* SrAgTeF in P4/nmm: DFT (r2SCAN) (remark: without LO-TO splitting) highest-frequency Γ mode without LO–TO splitting 261 cm-1
* Ba$_2$SrCr$_2$O$_8$ in P1: r2SCAN+U (remark: has imaginary modes; without LO-TO splitting) highest-frequency Γ mode without LO–TO splitting 861 cm-1
* ordered Mg$_{0.5}$Cd$_{0.5}$O in I-42d: DFT (r2SCAN) (remark: without LO-TO splitting) highest-frequency Γ mode without LO–TO splitting 550 cm-1
* AsPO4 in P21/m: r2SCAN+rVV10 (remark: has imaginary modes; without LO-TO splitting) highest-frequency Γ mode without LO–TO splitting 1134 cm-1
* Cu2FeSnSe4 in I-42m: DFT (r2SCAN) (remark: without LO-TO splitting) highest-frequency Γ mode without LO–TO splitting 239 cm-1
* CuAu-I ordered In$_{0.5}$Ga$_{0.5}$As: r2SCAN+rVV10 (remark: without LO-TO splitting) highest-frequency Γ mode without LO–TO splitting 247 cm-1
* CuMnGaS3 in Cm: DFT (r2SCAN) (remark: without LO-TO splitting) highest-frequency Γ mode without LO–TO splitting 376 cm-1
* gamma-SeO$_2$: r2SCAN+rVV10 (remark: without LO-TO splitting) highest-frequency Γ mode without LO–TO splitting 934 cm-1
* ZrRhBi in F-43m: DFT (r2SCAN) (remark: without LO-TO splitting) highest-frequency Γ mode without LO–TO splitting 192 cm-1
* Cs4SnBr6 in R-3c: r2SCAN+rVV10 (remark: without LO-TO splitting) highest-frequency Γ mode without LO–TO splitting 123 cm-1
* Ba$_5$(BO$_3$)$_3$(CN) in C222$_1$: DFT (r2SCAN) (remark: without LO-TO splitting) highest-frequency Γ mode without LO–TO splitting 2120 cm-1
* K$_3$VO(CO$_3$)(O$_2$)$_2$ in Cm: DFT (r2SCAN) (remark: without LO-TO splitting) highest-frequency Γ mode without LO–TO splitting 1580 cm-1